We ran r²SCAN on SrPuO2(SeO3)2 in P-1 and found that its shortest Se–O bond length is 1.67 Å, its shortest Pu–O bond length is 1.74 Å and its shortest Sr–O bond length is 2.45 Å.

When Ca3Au8Bi in R3m is calculated with r²SCAN, the distance between nearest gold atoms is 2.77 Å, the shortest Ca–Au bond length is 3.16 Å and the shortest Au–Bi bond length is 3.28 Å.

When MgRuZn2 in P4/mmm is calculated with r²SCAN, the shortest Mg–Zn bond length is 2.70 Å and the shortest Ru–Zn bond length is 2.70 Å.

We ran r²SCAN on LiLaZr2N4 in Cmcm and found that its shortest Li–N bond length is 1.91 Å, its shortest Zr–N bond length is 2.16 Å and its shortest La–N bond length is 2.47 Å.

We ran r²SCAN on La4N2S in C2/m and found that its shortest La–N bond length is 2.55 Å and its shortest La–S bond length is 2.96 Å.

We ran r²SCAN on YInSn2 in P4/mmm and found that its shortest In–Sn bond length is 3.28 Å and its shortest Y–Sn bond length is 3.28 Å.

We ran r²SCAN on YMnFeP2 in I-4m2 and found that its shortest Fe–P bond length is 2.29 Å, its shortest Mn–P bond length is 2.29 Å and its shortest Y–P bond length is 3.00 Å.

When La3RuPt2 in P4/mmm is calculated with r²SCAN, the shortest La–Ru bond length is 3.10 Å and the shortest La–Pt bond length is 3.13 Å.